Experimentally, CrSi2 (P6222) has a work function of 3.9 eV (approximate mid-value of reported values). According to DFT-r2SCAN, the (0001) surface of C40 CrSi2 in P6222 (6.3 Å film) has a vacuum work function of 4.19 eV.

At the DFT-PBEsol level, a (1 0 0) slab of BiPt₂Y₂ in P4/mbm, No. 127 (15.8-Å-thick slab) shows a vacuum work function of 3.35 eV.

According to r2SCAN+SOC, a (1 0 0) slab of FPRuSr in P4/nmm, No. 129 (10.0-Å-thick slab) has a vacuum work function of 3.52 eV.

At the DFT-PBEsol level, a (1 1 0) slab of Co₂CuHf₃ in P4/mmm, No. 123 (6.7-Å-thick slab) shows a vacuum work function of 3.98 eV.

At the r2SCAN+D3(BJ) level, the (110) surface of ZrGe in Pnma (6.8 Å film) shows a vacuum work function of 3.63 eV.

At the DFT-PBEsol level, a (1 1 0) slab of CuY₃ in P4/mmm, No. 123 (12.2-Å-thick slab) shows a vacuum work function of 2.98 eV.

According to DFT-HSE06, a (1 1 0) slab of CuNiTe in F4̄3m, No. 216 (6.1-Å-thick slab) has a vacuum work function of 4.91 eV.

According to DFT (LDA), the (101) surface of Mg4Pt5Al in P4/mmm (8.6 Å film) has a vacuum work function of 4.06 eV.

At the r2SCAN+rVV10 level, a (1 1 0) slab of AlMnV₄ in P4/mmm, No. 123 (8.4-Å-thick slab) shows a vacuum work function of 4.83 eV.

According to HISS, a (1 1 0) slab of Cu₂ScY in P4/mmm, No. 123 (4.7-Å-thick slab) has a vacuum work function of 3.43 eV.

At the r2SCAN+rVV10 level, a (1 1 0) slab of Al₂Sc₃Zn in P4/mmm, No. 123 (9.3-Å-thick slab) (remark: doubtful: the cells may differ in a second way, such as a distortion that only some of them made, so their differences needn't come from the stated change) shows a vacuum work function of 3.78 eV.

According to DFT-PBEsol, a (112̄0) slab of Mo₃NiRu₂ in P6̄m2, No. 187 (8.2-Å-thick slab) has a vacuum work function of 4.23 eV.

According to DFT-PBEsol, a (0001) slab of As₃BaMn₃ in P6₃/m, No. 176 (10.2-Å-thick slab) has a vacuum work function of 3.98 eV.

At the r2SCAN+SOC level, the (11-20) surface of NbPtCu in P-6m2 (4.3 Å film) shows a vacuum work function of 4.88 eV.

According to r2SCAN+rVV10, the (100) surface of Hf3CoGe2 in Pnma (5.3 Å film) has a vacuum work function of 4.26 eV.

According to DFT (LDA), a film with its surfaces parallel to the (110) planes of RuTaZr (approx. thickness 11 Å, Fe instead of the outermost Ru) has a vacuum work function of 3.59 eV.